Calculated properties

orthorhombic intermetallic Pd5Sn3 (Cmmm) / r²SCAN / average Bader charge of Pd -0.41 e / average Bader charge of Sn 0.69 e
PdAgGa4 (Fddd) / r²SCAN / Drude plasma energy ħΩ_p 6.82 eV / rms Fermi velocity ⟨v_F²⟩^(1/2) 9.94 ×10⁵ m/s / λ × ρ_0 11.4 ×10⁻¹⁶ Ω m² / minimum plasma energy ħω_p 6.43 eV / largest principal plasma frequency 7.19 eV / product of resistivity and electron mean free path along the most favourable axis 10.6 ×10⁻¹⁶ Ω m²